monoclinic ZrO₂ (P2₁/c), zirconium-site osmium, charge -1, spin 1/2, about C1 symmetry, nucleus: O with 3 Zr at 2.14 to 2.28 Å and 1 Os at 2.16 Å, 2.16 Å from the atom with the most spin | r2SCAN on HSE06 geometries (remark: in a test radical the isotropic part was over 25% off the all-electron value) | ¹⁷O A_iso -11.6 MHz | anisotropic ¹⁷O hyperfine coupling constant b (A∥ = a + 2b) -4.24 MHz
cubic Y₂O₃, hydrogen interstitial defect complexed with a native oxygen interstitial, charge 0, spin 1/2, about C1 symmetry, nucleus: O with 1 O at 2.23 Å and 4 Y at 2.25 to 2.35 Å, 2.23 Å from the atom with the most spin | r2SCAN on HSE06 geometries (remark: this charge is never the stable one; in a test radical the isotropic part was over 25% off the all-electron value) | ¹⁷O A_iso -77.5 MHz | anisotropic ¹⁷O hyperfine coupling constant b (A∥ = a + 2b) -53.3 MHz
theta-Al₂O₃, oxygen-site nitrogen complexed with oxygen-site nitrogen, charge +1, spin 1/2, on the O site with 3 Al at a mean 1.79 Å and the O site with 3 Al at a mean 1.79 Å, about C2h symmetry, nucleus: O with 3 Al at 1.76 to 1.88 Å, 2.96 Å from the atom with the most spin, mean of 4 alike | r2SCAN on HSE06 geometries (remark: this charge is never the stable one; in a test radical the isotropic part was over 25% off the all-electron value) | ¹⁷O A_iso -1.14 MHz | anisotropic ¹⁷O hyperfine coupling constant b (A∥ = a + 2b) -1.73 MHz
monoclinic HfO₂ (P2₁/c), oxygen-site carbon complexed with hafnium-site lanthanum, charge -2, spin 1/2, on the O site with 4 Hf at a mean 2.20 Å, about C1 symmetry, nucleus: O with 4 Hf at 2.09 to 2.34 Å, 2.65 Å from the atom with the most spin | HSE06 | ¹⁷O A_iso -19.1 MHz | anisotropic ¹⁷O hyperfine coupling constant b (A∥ = a + 2b) -4.60 MHz | Voronoi spin population of the atom 0.032 electrons | local s-channel spin population (PAW-sphere projection) 0.002 electrons | integrated p spin density inside the atomic PAW sphere 0.021 electrons
hexagonal GeO₂, oxygen-site nitrogen complexed with a hydrogen interstitial defect, charge +1, spin 1/2, about C1 symmetry, nucleus: O with 2 Ge at 1.74 to 1.75 Å, 3.16 Å from the atom with the most spin | PBEsol on HSE06 geometries | ¹⁷O A_iso -0.92 MHz | anisotropic ¹⁷O hyperfine coupling constant b (A∥ = a + 2b) -4.19 MHz | ¹⁷O quadrupole coupling constant -7.02 MHz | Voronoi spin population of the atom 0.025 electrons
HfZrO₄ (Pc), hafnium-site gallium complexed with zirconium-site yttrium, polar orthorhombic phase, Hf and Zr in alternate (001) planes, charge -1, spin 1/2, about C1 symmetry, nucleus: O with 1 Hf at 2.04 Å, 1 Ga at 2.06 Å and 1 Zr at 2.19 Å, 2.58 Å from the atom with the most spin | DD-PBE0 on HSE06 geometries (remark: this charge is never the stable one) | ¹⁷O A_iso -13.7 MHz | anisotropic ¹⁷O hyperfine coupling constant b (A∥ = a + 2b) -13.6 MHz | ¹⁷O quadrupole coupling constant -2.07 MHz | Voronoi spin population of the atom 0.078 electrons
HfSiO4 (I41/amd), Al on Si's site next to Ti on Hf's site, charge 0, spin 1/2, about Cs symmetry, nucleus: O with 1 Si at 1.63 Å and 2 Hf at 2.11 to 2.29 Å, 2.85 Å from the atom with the most spin, mean of 2 alike | DD-PBE0 on HSE06 geometries | ¹⁷O A_iso -3.33 MHz | anisotropic ¹⁷O hyperfine coupling constant b (A∥ = a + 2b) -3.50 MHz | Voronoi spin population of the atom 0.017 electrons
MgO (Fm-3m), Li on Mg's site next to Li on Mg's site, charge 0, spin 1, about D2h symmetry, nucleus: O with 6 Mg at 2.10 to 2.17 Å, 2.77 Å from the atom with the most spin, mean of 2 alike | DD-PBE0 on HSE06 geometries (remark: HSE06, which gave the structure, may spread the hole too far) | ¹⁷O A_iso -7.52 MHz | anisotropic ¹⁷O hyperfine coupling constant b (A∥ = a + 2b) -8.45 MHz | ¹⁷O quadrupole coupling constant -2.12 MHz | Voronoi spin population of the atom 0.097 electrons
beta-Ga2O3 (C2/m), C on O's site next to Sn on Ga's site, charge 0, spin 1/2, on the Ga site with 6 O at a mean 2.00 Å and the O site with 3 Ga at a mean 1.87 Å, about Cs symmetry, nucleus: O with 3 Ga at 1.84 to 1.97 Å, 2.95 Å from the atom with the most spin | HSE06 (remark: this charge is never the stable one) | ¹⁷O A_iso -14.7 MHz | anisotropic ¹⁷O hyperfine coupling constant b (A∥ = a + 2b) -4.89 MHz | ¹⁷O quadrupole coupling constant 6.57 MHz | EFG asymmetry (V_xx − V_yy)/V_zz 0.01 | Voronoi spin population of the atom 0.034 electrons | local s-channel spin population (PAW-sphere projection) 0.002 electrons
hexagonal La₂O₃ (P3̄m1), lanthanum-site manganese, charge +2, spin 1, about C3v symmetry, nucleus: O with 1 Mn at 1.68 Å and 3 La at 2.72 to 2.85 Å, 1.68 Å from the atom with the most spin, mean of 3 alike | r2SCAN on HSE06 geometries (remark: in a test radical the isotropic part was over 25% off the all-electron value) | ¹⁷O A_iso -5.64 MHz | anisotropic ¹⁷O hyperfine coupling constant b (A∥ = a + 2b) -9.39 MHz
α-quartz SiO₂ (P3₂21), silicon-site zirconium complexed with a copper interstitial defect, charge +2, spin 1/2, about C1 symmetry, nucleus: O with 2 Si at 1.68 Å and 1 Cu at 1.92 Å, 1.92 Å from the atom with the most spin | DD-PBE0 on HSE06 geometries | ¹⁷O A_iso -28.7 MHz | anisotropic ¹⁷O hyperfine coupling constant b (A∥ = a + 2b) -6.83 MHz | ¹⁷O quadrupole coupling constant 5.17 MHz | Voronoi spin population of the atom 0.031 electrons
bixbyite In₂O₃ (Ia3̄), indium-site gallium complexed with oxygen-site nitrogen, charge +3, spin 1, on the In site with 6 O at a mean 2.19 Å, about C1 symmetry, nucleus: O with 1 Ga at 1.97 Å and 3 In at 2.19 to 2.24 Å, 2.99 Å from the atom with the most spin | r2SCAN on HSE06 geometries (remark: the ground state is unsure; in a test radical the isotropic part was over 25% off the all-electron value) | ¹⁷O A_iso -4.64 MHz | anisotropic ¹⁷O hyperfine coupling constant b (A∥ = a + 2b) -2.68 MHz